First-principles data

When SrNi₂GeN (No. 63) is calculated with r2SCAN, the net magnetic moment is 0.21 μB per atom.
We ran r2SCAN on Ce₄TiO₄Se₄ (No. 12) and found that its net magnetic moment is 0.31 μB per atom.
We ran r2SCAN+rVV10 on Fr₂MnTe₂S₆ (No. 165) and found that its net magnetic moment is 0.00 μB per atom.
We ran r2SCAN on Th₃NbN₆ (No. 36) and found that its net magnetic moment is 0.10 μB per atom.
When CeOsGe₃ (No. 107) is calculated with r2SCAN, the net magnetic moment is 0.00 μB per atom.
When FeZn₃ (No. 123) is calculated with r2SCAN, the net magnetic moment is 0.66 μB per atom.
We ran r2SCAN+rVV10 on RbLuMnTe3 (Cmcm) and found that its net magnetic moment is 0.00 μB per atom.
We ran r2SCAN+rVV10 on KNaOsCl₆ (No. 149) and found that its net magnetic moment is 0.00 μB per atom.